We ran HSE12s on Cu$_2$In (C2/c, #15) (+2.4% biaxial strain in the (010) plane) and found that its lowest q = 0 optical phonon frequency ν$_{opt}$ (minus sign if imaginary) is 43.89 cm^-1.